| formula | space group | system | method | remark | result |
|---|---|---|---|---|---|
| Sb4S3Se3 | - | sheet, +4% biaxial strain in its plane | HSE06@PBE | - | calculated bandgap energy 1.40 eV |
| H4MnAs3NS6 | R3 | - | HSE | - | enthalpy of formation -0.40 eV atom⁻¹ |
| Au4 Sb2 Sr1 | R-3m, no. 166 | - | HSE | doubtful: it includes the strain energy of another functional's geometry | enthalpy of formation -0.37 eV atom⁻¹ |
| monoclinic niobium(IV) telluride | C2/m, no. 12 | -1.5% (100) biaxial strain, out-of-plane dimension fixed | BLYP | - | electronic density of states near the Fermi level (within about 0.2 eV) 0.441 states/eV per atom |
| AuRhO2 | P63/mmc | - | HSE | - | calculated min. direct gap 2.754 eV |
| La2NiSnO6 | P4/mmm | at 1.5 GPa | MACE-MPA-0 (machine-learned potential) | - | cell volume per atom 12.9 Å^3/atom |
| Al1 F6 Ni1 Tl1 | P312, no. 149 | +1.2% biaxial strain parallel to (0001) | PBEsol+DMFT | - | calculated bandgap energy 5.75 eV |
| Al1 Cs1 Te2 | Immm, no. 71 | - | MS1 | - | directionally averaged hole effective mass (harmonic mean) 0.908 m₀ |